Simulation summary

A vacancy of O next to interstitial H in monoclinic HfO2 (P21/c) (charge -2, spin 1/2, on the O site with 4 Hf at a mean 2.20 Å, about C1 symmetry, nucleus: O with 4 Hf at 2.11 to 2.27 Å, 2.27 Å from the atom with the most spin) was studied in HSE, where its ¹⁷O HFC principal value Aii (lowest in magnitude) equals -2.93 MHz, its intermediate-magnitude principal value of the ¹⁷O hyperfine tensor equals -3.34 MHz, its ¹⁷O HFC principal value Aii (greatest in magnitude) equals -11.8 MHz and its core-polarisation term of the isotropic ¹⁷O HFCC equals 1.43 MHz. Within HSE, the Ag_Si defect in low quartz (silicon(IV) oxide) (charge -2, spin 1/2, about C2 symmetry, nucleus: O with 1 Si at 1.56 Å and 1 Ag at 1.99 Å, 1.99 Å from the atom with the most spin, mean of 2 alike) is found to have a ¹⁷O HFC principal value Aii (lowest in magnitude) of -20.3 MHz, an intermediate-magnitude principal value of the ¹⁷O hyperfine tensor of -20.7 MHz, a ¹⁷O HFC principal value Aii (greatest in magnitude) of -74.6 MHz and a core-polarisation term of the isotropic ¹⁷O HFCC of 14.2 MHz. The O_i-O_i associate in sapphire (aluminum(III) oxide) (charge +2, spin 1, about C1 symmetry, nucleus: O with 3 Al at 1.86 to 2.16 Å and 1 O at 2.07 Å, with the most spin) was studied in HSE, where its ¹⁷O HFC principal value Aii (lowest in magnitude) equals 25.7 MHz, its intermediate-magnitude principal value of the ¹⁷O hyperfine tensor equals 28.0 MHz, its ¹⁷O HFC principal value Aii (greatest in magnitude) equals -134 MHz and its core-polarisation term of the isotropic ¹⁷O HFCC equals 46.2 MHz.